formula & space group & case & theory & remark & relative energy (above r2SCAN's most stable site, which has Ar next to 11 Ni and 1 Si, one Si atom moved from its own site to a site of Ni, host Ni displaced off the lattice sites; without zero-point energy) [eV] \\
\hline
trinickel silicide (Ni$_3$Si) & Pm-3m & point defect $\mathrm{Ar_{i}}$, another low site, Ar takes a site of Si and pushes that atom out, Ar next to 10 Ni and 2 Si, host Si displaced off the lattice sites, 0.53 Å from the nearest ideal Si site & PBEsol on rescaled r2SCAN geometries & not checked against measurements; the lowest interstitial has a host atom off its site, which may take a high barrier to reach; the small cell strains the interstitial, raising its energy & 0.02 \\